{"compound": "orthorhombic PdPt₃Ge₂", "space_group": "Pmc2₁", "system": "neutral Pt vacancy (site 1 of 3), 24-atom cell, from the pure elements", "method": "MS0", "remark": "doubtful: it includes the strain energy of another functional's geometry", "formation energy [eV]": 0.9}
{"compound": "michenerite (PdBiTe)", "method": "r2SCAN", "mean density of states in a window of roughly ±0.4 eV centred on EF [states/eV per atom]": 0.424}
{"compound": "tetragonal IrCoNi₄Al₆", "space_group": "I4mm", "method": "r2SCAN", "mean density of states in a window of roughly ±0.4 eV centred on EF [states/eV per atom]": 0.469}
{"compound": "rhombohedral InAlTe₃", "space_group": "R3m", "system": "substitutional Co on the Al site, 1 in 7", "method": "rVV10", "remark": "doubtful: the result may have an error that comes from the set-up or the analysis", "mean density of states in a window of roughly ±0.4 eV centred on EF [states/eV per atom]": 0.193}
{"compound": "monoclinic Cd₂Zn₂S₃Se", "space_group": "Cm", "method": "MACE-MPA-0 (machine-learned potential)", "incompressibility [GPa]": 55}
{"compound": "triclinic NbV₃O₁₀", "space_group": "P1", "method": "AM05", "remark": "doubtful", "effective mass of electrons [m_0]": 1.88}
{"compound": "VW2GeSi5", "space_group": "Fmm2", "system": "(100) surface, 9.0 Å film", "method": "HISS", "mean density of states in a window of roughly ±0.2 eV centred on EF [states/eV per atom]": 0.411}
{"compound": "tetragonal Fe₂AlSi", "space_group": "P4/mmm", "method": "HISS", "mean density of states in a window of roughly ±0.2 eV centred on EF [states/eV per atom]": 0.230, "avg. Fermi velocity vF [10⁵ m/s]": 6.762}